titanium platinum palladium silicide TiPtPd<sub>2</sub>Si<sub>4</sub> (space group Pm) by PBE -> N(E) within ~0.4 eV of E<sub>F</sub> 0.352 states/eV per atom
phi-AgIn<sub>2</sub> (space group I4/mcm), In<sub>Ag</sub><sup>0</sup>, 24-atom cell by PBE -> N(E) within ~0.4 eV of E<sub>F</sub> 0.390 states/eV per atom
Sn<sub>4</sub>S<sub>5</sub>TeSe<sub>2</sub> (space group Cm), Se<sub>S</sub><sup>0</sup> (site 3 of 4), 24-atom cell by r2SCAN -> N(E) within ~0.4 eV of E<sub>F</sub> 0.091 states/eV per atom
C11b MoGe<sub>2</sub>, Pb<sub>Mo</sub>, under +1% of biaxial strain in the (001) plane, 1 in 9 by PBE -> N(E) within ~0.4 eV of E<sub>F</sub> 0.325 states/eV per atom
TiTa3NbC5 (space group R3m) by PBEsol -> N(E) within ~0.4 eV of E<sub>F</sub> 0.312 states/eV per atom
pyrite-type RhSe<sub>2</sub> (space group Pa-3) by rev-vdW-DF2 -> N(E) within ~0.4 eV of E<sub>F</sub> 0.668 states/eV per atom
intermetallic MnFeNi<sub>6</sub> (space group P4/mmm), Li<sub>Ni</sub> (next to 4 Mn and 8 Ni), under -2% of biaxial strain in the (001) plane, 16.7% Li by r2SCAN -> N(E) within ~0.4 eV of E<sub>F</sub> 0.515 states/eV per atom, spin polarization P close to the Fermi level -44.04 %, total spin magnetic moment of the cell 9.811 Bohr magnetons, largest single-site spin moment (m<sub>max</sub>) 3.688 Bohr magnetons
intermetallic AuCuSn<sub>2</sub> (space group P312), Ag<sub>Cu</sub> (site 1 of 3), 16.7% Ag by LDA -> N(E) within ~0.4 eV of E<sub>F</sub> 0.359 states/eV per atom
barium silver arsenide BaAg<sub>2</sub>As<sub>2</sub> (space group I4/mmm), V<sub>Ba</sub><sup>0</sup>, 25-atom cell by PBE -> N(E) within ~0.4 eV of E<sub>F</sub> 0.283 states/eV per atom
tantalum tungsten molybdenum sulfide TaW<sub>2</sub>MoS<sub>8</sub> (space group P-6m2) by PBE+D3(BJ) -> N(E) within ~0.4 eV of E<sub>F</sub> 0.173 states/eV per atom
titanium hafnium niobium silicide TiHf<sub>2</sub>NbSi<sub>4</sub> (space group Pmmm) by TPSS -> N(E) within ~0.4 eV of E<sub>F</sub> 0.511 states/eV per atom
Ga8P7N (space group Fm-3m) by PBE -> N(E) within ~0.4 eV of E<sub>F</sub> 0.431 states/eV per atom
hafnium zirconium titanium silicide HfZrTi<sub>2</sub>Si<sub>8</sub> (space group Amm2), V<sub>Si</sub><sup>0</sup> (site 6 of 6), 36-atom cell by r2SCAN+D3(BJ)-ATM+SOC -> N(E) within ~0.4 eV of E<sub>F</sub> 0.266 states/eV per atom
TaSnSe4, sheet by WC -> N(E) within ~0.4 eV of E<sub>F</sub> 0.346 states/eV per atom
CuZnSe2 (space group R3m), neutral Se vacancy (next to 3 Cu and 1 Zn), 28-atom cell by PBE -> N(E) within ~0.4 eV of E<sub>F</sub> 0.424 states/eV per atom
intermetallic ThCu<sub>2</sub> (space group P6/mmm), Co<sub>Cu</sub>, 4.17% Co by PBEsol -> N(E) within ~0.4 eV of E<sub>F</sub> 0.724 states/eV per atom